According to DFT (r2SCAN), an In atom (bonded to 4 O; 3.47 Å from the defect) at an O vacancy holding one H (charge +1; as H on metal; the missing O was bonded to 1 In, 1 Ga and 1 Zn; nearest metals Zn at 1.9 Å, In at 2.1 Å, Ga at 2.7 Å, Zn at 3.4 Å and Zn at 3.4 Å) in a-InGaZnO$_{4}$ at a low density of 5.53 g/cm³ (remark: such values missed their lab check, which had only other elements; a learned potential made the glass; includes a lasting rearrangement of the glass) has a ¹¹⁵In NMR quadrupolar coupling parameter C_Q of 293 MHz and an asymmetry parameter η of the electric field gradient tensor of 0.52.